DFT results

## Li₆Zr₂O₇ in C2/c
DFT (r2SCAN) results
bulk modulus B_0: 117 GPa

## V₃AsO₉ in Cc
DFT (r2SCAN) results
bulk modulus B_0: 10 GPa

## SrCrTeO₆ in P312
DFT (r2SCAN) results
bulk modulus B_0: 105 GPa

## Ag2AuSbS4 in Pmn21
DFT (r2SCAN) results
bulk modulus B_0: 38 GPa